Simulation summary

| Crystal | Case | Theory | Remark | Result |
|---|---|---|---|---|
| Σ11 (113) symmetric tilt grain boundary about the [1-10] axis in fluorite CoSi2, with Ru substituting for Co | segregant areal density 1.07 nm^-2 | LAK + Landauer transport | the same calculation in r2SCAN missed its lab check on pure metals' clean boundaries; may not be converged | ΔRA relative to the clean boundary -0.26 fΩ m²; areal resistance 1.80 fΩ m²; electron reflection coefficient R (mean) 58.9 %; specific Landauer conductance (per unit area) 0.3266 ×10¹⁵ S/m² |
| amorphous indium-gallium oxide with a cation ratio of In:Ga = 1:2 | - | r2SCAN meta-GGA | a learned potential made the glass; not checked against measurements | average electron effective mass 0.251 m_0 |